Simulation summary

PBEsol on HSE06 geometries run on baddeleyite-type HfO2, O_i–Nb_Hf complex, charge -2, spin 1/2, about C1 symmetry, nucleus: Nb with 8 O at 2.03 to 2.37 Å, part of the defect and with the most spin (remark: transition-metal guests' couplings missed their lab check; the orbital term is left out, and may be large) finished: axial ⁹³Nb hyperfine coupling b (A∥ = a + 2b) = 92.5 MHz
transition-state theory on RPBE with PBEsol's prefactor run on isolated Pt adatom at the A step of stepped Hf(0001) (square microfacet) (remark: the same calculation in r2SCAN+rVV10 missed its lab check on barriers; the slab's magnetism may be an artefact) finished: rate per path of hopping on the terrace (25 °C) = 210000 s⁻¹, rate per path of hopping on the terrace (100 °C) = 5.4e+06 s⁻¹, rate per path of hopping on the terrace (250 °C) = 2.2e+08 s⁻¹, rate per path of hopping on the terrace (400 °C) = 1.7e+09 s⁻¹
rev-vdW-DF2 run on AlClF adsorbed on Al-terminated Ni2Al3(10-11) (remark: this method missed its lab check) finished: formation energy (against Al(s), HCl(g), HF(g) and H2(g)) = -3.62 eV
ωB97X-D3(BJ) run on the gas-phase silylation Ni(CH2CHCH2)Cp + Si2Cl6 → Ni(SiCl3)Cp + SiCl3CH2CHCH2 finished: transition-state entropy at 298 K and 1 bar (relative to the separated reactants, singlet path, step 1 of 2) = -206.0 J/(mol K), zero-point contribution to the transition-state enthalpy (relative to the separated reactants, singlet path, step 1 of 2) = 6.4 kJ/mol
r2SCAN+rVV10 run on fluorinated rutile GeO2(110) slab with a terminal F density of 5.6 nm⁻² and a bridging F density of 5.6 nm⁻², etch step *GeF2 + *O + HF(g) + HF(g) → *GeF2-F + *O-H + HF(g) (HF splitting its H-F bond over GeF2 and O, with a second HF as the proton's relay), Ge site with starting neighbours O 1.84, O 1.84, O 1.86, O 1.86, F 1.92, F 1.92 Å, cell area 1.07 nm² (remark: sensitive to the slab's thickness) finished: Ge-F distance at the transition state (a bond that the reaction forms) = 1.81 Å, F-H distance at the transition state (a bond that the reaction forms) = 1.01 Å, O-H distance at the transition state (a bond that the reaction forms) = 1.29 Å, F-H distance at the transition state (a bond that the reaction breaks, shorter of two) = 1.15 Å, F-H distance at the transition state (a bond that the reaction breaks, longer of two) = 1.36 Å, lower bound on the transition state's imaginary frequency = 646 cm-1
HSE run on tetragonal ordered Mg0.5Zn0.5Se in P-4m2, Al_Zn defect, atomically ordered alloy, each species in equilibrium with its pure elemental phase (remark: not checked against measurements) finished: formation energy with Fermi level in mid gap = -0.46 eV, most stable charge with Fermi level in mid gap = 1 e, formation energy with Fermi level at valence band top (charge +1) = -1.94 eV
r2SCAN+rVV10 run on saturated AlN(10-10) with one Al–NH2 bond per topmost Al and one N–H bond per topmost N, band of the N-H stretch of NH bonded to Al and Hf (one mode per cell) at the reacting site after the step N-H* + N-Hf(NH2)3* → (N)2Hf(NH2)2* + NH3 (earlier: HfCl4 binds at N-H and loses Cl as HCl, then NH3 replaces the grafted group's Cl with NH2, releasing HCl (three times)), simulation cell of 0.9 nm² (remark: the product may have lower forms) finished: harmonic wavenumber = 3537 cm-1, anharmonic wavenumber (Morse estimate) = 3375 cm-1, harmonic wavenumber with D in place of H = 2589 cm-1
rev-vdW-DF2 run on the transition state for diffusion of F into the Co/Si-terminated CoSi2(110) surface, the most weakly bound atom of an adsorbed layer of 9.9 F atoms/nm² (8 per cell), with the others left on the surface, between its most stable site up to 2.15 Å deep and that 2.15 to 4.3 Å deep (remark: the layer reconstructs the surface, and other reconstructions may be lower) finished: vibrational frequency of F in the fixed host (lower of two modes across the path) = 234 cm⁻¹, vibrational frequency of F in the fixed host (higher of two modes across the path) = 459 cm⁻¹